DFT results

Crystal  Symmetry  System  Method  Work function φ [eV]
ordered PdGe0.5Si0.5  P21, #4  (100) surface, 9.8 Å thin film  BLYP  4.10